Calculations on yttrium tritelluride (Cmcm, orthorhombic) with r²SCAN, from the Fermi surface yield a direction-averaged plasma frequency of 5.89 eV.
With r²SCAN, from the Fermi surface, we obtain for alpha-Ta5Si3 (I4/mcm) a direction-averaged plasma frequency of 3.95 eV.
With r²SCAN, from the Fermi surface, we obtain for dinickel silicide (P6̄2m, hexagonal) a direction-averaged plasma frequency of 4.02 eV. In experiments on Ni2Si (Pnma), the plasma energy is 2.4 eV (optical).
Calculations on neodymium bismuth oxide (Nd₃Bi₂O₂) (I4/mmm, tetragonal) with r²SCAN+rVV10, from the Fermi surface yield a direction-averaged plasma frequency of 3.68 eV.